{"compound": "PbTi8O9", "space_group": "#160", "system": "middle pair", "method": "HISS", "density of states within about 0.4 eV of the Fermi energy [states/eV per atom]": 0.176}
{"compound": "In2Rh4LaCa", "space_group": "#187", "system": "neutral vacant calcium site (Va_Ca), 32-atom cell", "method": "PBEsol", "density of states within about 0.4 eV of the Fermi energy [states/eV per atom]": 0.780}